PBEsol gives Ca₃NbFe₂S₉ (calcium niobium iron sulfide) (P3̄m1) a frequency of the lowest Γ-point optical mode (negative values denote imaginary frequencies) of -148.3 cm-1.

LDA predicts that ScAsO₃ (R3m) has a frequency of the lowest Γ-point optical mode (negative values denote imaginary frequencies) of 162.9 cm-1, an average ε∞ of 4.150, a long-wavelength refractive index n∞ averaged over polarisation directions of 2.037 and a signed birefringence (nε − nω) of -0.139.